Calculated properties

Within r2SCAN+rVV10, SiMeCl3 adsorbed on Si(111), with one H on each top Si atom (associative (non-dissociative) adsorption at 0.87 nm⁻²) is found to have a deformation energy of the surface of 0.00 eV, a deformation energy of the adsorbate of 0.00 eV, an interaction energy of the deformed adsorbate and surface of -0.27 eV and a nonlocal dispersion term of the adsorption energy of -0.22 eV.